Task: estimate the hybrid DFT (HSE06) result for a zirconium–silicon defect pair (ZrHf–SiHf) in ferroelectric orthorhombic HfO2 (charge +1, spin 1/2, about C1 symmetry, nucleus: Hf with 7 O at 2.10 to 2.24 Å, 3.62 Å from the atom with the most spin) (remark: the electron may be partly the host's own; the isotropic part lacks core polarization).
Answer: ¹⁷⁷Hf isotropic hyperfine parameter a_iso -7.99 MHz and axial part (A∥ − A_iso)/2 of the ¹⁷⁷Hf hyperfine tensor 0.23 MHz